Computed values

bare TiN(100), surface N atom (bonded to 5 Ti, and to Si of the adsorbate; 0.3 Å above the adsorbate-free surface's top heavy atom) beside intact adsorbed SiCl4, coverage 0.86 per nm²; r²SCAN on r²SCAN+rVV10 geometries (remark: at best metastable, as a reacted form is lower); Bader charge of N (ground state) -2.06 e; Bader charge of N (with the core hole, counting its charge) -1.63 e
amorphous InGaZnO4, H atom (neighbours Zn at 1.62 Å (which has 2 O); nearest O at 2.93 and 2.94 Å; H at 1.80 Å) with the most spin in its sphere at an O vacancy holding two H (charge +1; as two H on metals; the missing O was bonded to 1 Ga and 2 Zn; nearest metals Zn at 1.7 Å, Zn at 2.6 Å, Ga at 3.5 Å, Zn at 3.5 Å and Zn at 3.5 Å); LAK on r²SCAN geometries (remark: a learned potential made the glass; this form is never the stable one in HSE06); net s spin on the atom (in its PAW sphere) 0.187 electrons
carbon-bridged OSG (SiCOH) with bridging CH2:O = 1:3 (model Si32C16O48H32), reaction Si-O + H2O → Si-OH + H-O of one molecule with one Si-O bond, at one 1.63 Å bond picked for a low transition state, with the attacked Si bonded to 3 O and 1 C, and the leaving O to 2 Si at an angle of 138° to the bond, before the molecule comes; r²SCAN+rVV10 (remark: the glass is a bond-switching model); Bader charge of the attacked Si 3.14 e; Bader charge of the leaving O -1.64 e
aqueous cleavage of the Si-Si bond of Si(SiH3)(PH2)(OH)-SiH3 (a cluster model of silicon with phosphorus) by HF2⁻, 3 additional explicit water molecules, 1 M etchant, associative mechanism; ωB97M-V/SMD//B3LYP-D4 (remark: this method missed its lab check); electronic energy of the reactant complex relative to the separated reactants -36.5 kJ/mol; electronic energy of the first transition state relative to the separated reactants (Si-F forms and 2 H transfers) -15.8 kJ/mol; electronic energy of the intermediate relative to the separated reactants (adduct) -29.4 kJ/mol; electronic energy of the second transition state relative to the separated reactants (Si-Si breaks and 3 H transfers) 13.0 kJ/mol; electronic energy of the product complex relative to the separated reactants -160.9 kJ/mol